DFT results

[r2SCAN] Mn₂Ga₅ [P4/mbm]: G = 60 GPa, tensile modulus = 145 GPa